DFT results

Cd<sub>2</sub>Hg<sub>2</sub>SeS<sub>2</sub>Te in Pm, uniaxial [010] strain of +2%; r2SCAN; volume: 28.9 Å³ per atom
AlB<sub>2</sub>P<sub>2</sub>As in I-4m2, biaxial ε<sub>∥</sub> = +3%, (100) plane; HSE06; theoretical band gap: 1.15 eV
trigonal Zr2SSeTe2 in P3m1, trigonal, -3% biaxial (0001) strain at constant perpendicular cell length; rVV10; density of states within about 0.2 eV of the Fermi level: 0.283 states/eV per atom; energy relative to the unstrained cell: 17.36 meV/atom; mean in-plane stress, positive in tension: -3.429 GPa
Zr<sub>3</sub>MoPt<sub>2</sub>Si<sub>3</sub> in Amm2; PET-OMat-S (machine-learned potential); bulk modulus: 175 GPa
RbAu<sub>3</sub>Si in R3m, biaxial ε<sub>∥</sub> = +1%, (11-20) plane; r2SCAN; volume: 23.7 Å³ per atom
NbZn2 in I4/mmm; HSE06; transverse speed of sound in a polycrystal: 2.917 km/s; elastic Debye temperature: 388.4 K
CaCd2Ga2N4 in Cm; DD-PBE0+SOC; theoretical smallest direct gap: 1.010 eV
Mn<sub>2</sub>InGa in P4/mmm, fixed Ti<sub>2</sub>InGa cell; r2SCAN; theoretical band gap: 0.00 eV